Calculations on the reaction HfCp2Cl2 → HfC10H10Cl* + Cl* (HfCp2Cl2 = dichlorobis(cyclopentadienyl)hafnium) on amorphous HfO<sub>2</sub> with 6.7 OH/nm² (1.19 nm² periodic slab, gas held at 10 Pa) with transition-state theory on ωB97M-V//r2SCAN+rVV10 (remark: r2SCAN+rVV10 missed its lab check on sticking probabilities; one patch of a glass that a learned potential made; the saddle covers only part of the step; with estimated vibrations) yield a log10 of the rate constant of the reaction from the adsorbed state in s⁻¹ (250 °C) of -0.2.
With transition-state theory on rev-vdW-DF2//r2SCAN+rVV10, we obtain for the reaction Hf(NMe2)4 → C8H23HfN4* + H* (by C-H scission; Hf(NMe2)4 = tetrakis(dimethylamido)hafnium) at a full inhibitor layer of CF3COOH (bound by CF3COOH → C2OF3* + O* + ½ H2; 3.4 per nm²) on clean (110) facet of W (1.48 nm² periodic slab, gas held at 10 Pa) (remark: not checked against measurements; from a constrained structure, not a true saddle; the adsorbed precursor is ionized, so this holds only at about one per cell; with estimated vibrations) a log10 of the rate constant of the reaction from the adsorbed state in s⁻¹ (250 °C) of 12.6.
Calculations on the reaction [C7H5O2]* + Ru(tmm)(CO)3 → [C7H5O2]Ru(tmm)(CO)2* + CO (Ru(tmm)(CO)3 = tricarbonyl(trimethylenemethane)ruthenium) at a full inhibitor layer of benzoic acid (bound by PhCOOH + NH2* → C7H5O2* + NH3; 4.3 per nm²) on amorphous Si<sub>3</sub>N<sub>4</sub> film surface with NH<sub>2</sub> and NH site densities of 4.3 and 4.3 nm⁻², respectively (1.16 nm² periodic slab, gas held at 10 Pa) with transition-state theory on ωB97M-V//r2SCAN+rVV10 (remark: not checked against measurements; from a constrained structure, not a true saddle; its edge-sharing tetrahedra may be unusually reactive; one patch of a glass that a learned potential made; the slab has a lower form; with estimated vibrations) yield a log10 of the rate constant of the reaction from the adsorbed state in s⁻¹ (250 °C) of -38.4.
Calculations on the reaction [C2H3O2]* + TiCl4 → Cl* + [C2H3O2]TiCl3 at a full inhibitor layer of acetic acid (bound by AcOH + OH* → C2H3O2* + H2O; 3.4 per nm²), less one molecule per cell, on amorphous SiO<sub>2</sub> with 4.1 OH/nm² (1.45 nm² periodic slab, gas held at 10 Pa) with transition-state theory on rev-vdW-DF2//r2SCAN+rVV10 (remark: not checked against measurements; an unconfirmed saddle; one patch of a glass that a learned potential made; the slab has a lower form; with estimated vibrations) yield a log10 of the rate constant of the reaction from the adsorbed state in s⁻¹ (250 °C) of -0.7.
With transition-state theory on rev-vdW-DF2//r2SCAN+rVV10, we obtain for the reaction HfCp(NMe2)3 → Hf(C5H5)(NMe2)2* + NMe2* (HfCp(NMe2)3 = (cyclopentadienyl)tris(dimethylamido)hafnium) at a full inhibitor layer of butanethiol (bound by BuSH → C4H9S* + ½ H2; 6.1 per nm²), less one molecule per cell, on bare Cu(111) (1.48 nm² cell, gas at 10 Pa) (remark: not checked against measurements; a surface atom is drawn up, over an unknown barrier; from a constrained structure, not a true saddle; its electronic state is in doubt; with estimated vibrations) a log10 of the rate constant of the reaction from the adsorbed state in s⁻¹ (250 °C) of -27.5.
With transition-state theory on HSE06-D3(BJ)//r2SCAN+rVV10, we obtain for the reaction Ru(C6H6)(chd) → Ru(C6H6)* + chd (Ru(C6H6)(chd) = (benzene)(1,3-cyclohexadiene)ruthenium) on amorphous Ta<sub>2</sub>O<sub>5</sub> with 4.7 OH/nm² (1.27 nm² periodic slab, gas held at 10 Pa) (remark: r2SCAN+rVV10 missed its lab check on sticking probabilities; a lower path may exist; one patch of a glass that a learned potential made; the saddle may be that of another motion; the slab has a lower form; with estimated vibrations) a log10 of the rate constant of the reaction from the adsorbed state in s⁻¹ (250 °C) of -10.5.
Calculations on the reaction Si-H* + Si3H8 → Si-SiH(SiH3)2* + H2 on 2×1-reconstructed Si(100) with both atoms of each dimer terminated by one H apiece (1.18 nm² periodic slab, gas held at 10 Pa) with transition-state theory on rev-vdW-DF2//r2SCAN+rVV10 (remark: this method missed its lab check on sticking probabilities; with estimated vibrations) yield a log10 of the rate constant of the reaction from the adsorbed state in s⁻¹ (250 °C) of -7.5.
Calculations on the reaction Ru(EtCp)2 → C14H17Ru* + H* (by C-H scission, on the surface's metal atoms; Ru(EtCp)2 = bis(ethylcyclopentadienyl)ruthenium) at a full inhibitor layer of butylphosphonic acid (bound by BuPO3H2 → PC4H10O3* + ½ H2; 5.6 per nm²) on bare TiN(100) (1.78 nm² cell, gas at 10 Pa) with transition-state theory on rev-vdW-DF2//r2SCAN+rVV10 (remark: not checked against measurements; a surface atom is drawn up, over an unknown barrier; from a constrained structure, not a true saddle; its electronic state is in doubt; with estimated vibrations) yield a log10 of the rate constant of the reaction from the adsorbed state in s⁻¹ (250 °C) of -82.3.
Calculations on the reaction HfCp(NMe2)3 → Hf(C5H5)(NMe2)2* + NMe2* (HfCp(NMe2)3 = (cyclopentadienyl)tris(dimethylamido)hafnium) at a full inhibitor layer of ethanethiol (bound by EtSH → C2H5S* + ½ H2; 6.3 per nm²), less one molecule per cell, on clean (0001) facet of Ru (1.57 nm² periodic slab, gas held at 10 Pa) with transition-state theory on optB88-vdW//r2SCAN+rVV10 (remark: not checked against measurements; from a constrained structure, not a true saddle; with estimated vibrations) yield a log10 of the rate constant of the reaction from the adsorbed state in s⁻¹ (250 °C) of -34.7.
With transition-state theory on HSE06-D3(BJ)//r2SCAN+rVV10, we obtain for the reaction SiMe2(C2H4CF3)(NMe2) → SiMe2(C2H4CF3)* + NMe2* (SiMe2(C2H4CF3)(NMe2) = (dimethylamino)dimethyl(3,3,3-trifluoropropyl)silane) on amorphous Al<sub>2</sub>O<sub>3</sub> with 7.2 OH/nm² (1.11 nm² periodic slab, gas held at 10 Pa) (remark: r2SCAN+rVV10 missed its lab check on sticking probabilities; crowded by its periodic images; one patch of a glass that a learned potential made; other bonds change too; the slab has a lower form; with estimated vibrations) a log10 of the rate constant of the reaction from the adsorbed state in s⁻¹ (250 °C) of -2.8.
With transition-state theory on ωB97M-V//r2SCAN+rVV10, we obtain for the reaction SiMe2(NMe2)2 → SiMe2(NMe2)* + NMe2* (SiMe2(NMe2)2 = bis(dimethylamino)dimethylsilane) on amorphous TiO2 with 4.1 OH per nm² (1.46 nm² cell, gas at 10 Pa) (remark: r2SCAN+rVV10 missed its lab check on sticking probabilities; a lower path may exist; one patch of a glass that a learned potential made; with estimated vibrations) a log10 of the rate constant of the reaction from the adsorbed state in s⁻¹ (250 °C) of 1.2.
Calculations on the reaction Mo(NMe2)4 → Mo(NMe2)3* + NMe2* (Mo(NMe2)4 = tetrakis(dimethylamido)molybdenum) at a full inhibitor layer of butanethiol (bound by BuSH → C4H9S* + ½ H2; 5.9 per nm²), less one molecule per cell, on clean (110) facet of Mo (1.54 nm² periodic slab, gas held at 10 Pa) with transition-state theory on optB88-vdW//r2SCAN+rVV10 (remark: not checked against measurements; from a constrained structure, not a true saddle; its electronic state is in doubt; with estimated vibrations) yield a log10 of the rate constant of the reaction from the adsorbed state in s⁻¹ (250 °C) of -48.9.